Calculations on TaNiAs in Pnma with r2SCAN yield an E_f of -0.5 eV per atom.
With r2SCAN, we obtain for Ga2W4C3 in P63/mmc, No. 194 an E_f of 0.0 eV per atom.
With r2SCAN, we obtain for Ti2ZnN3 in R3m, No. 160 an E_f of -1.3 eV per atom.
With r2SCAN, we obtain for Ni6NbTi in Pmm2, No. 25 an E_f of -0.3 eV per atom.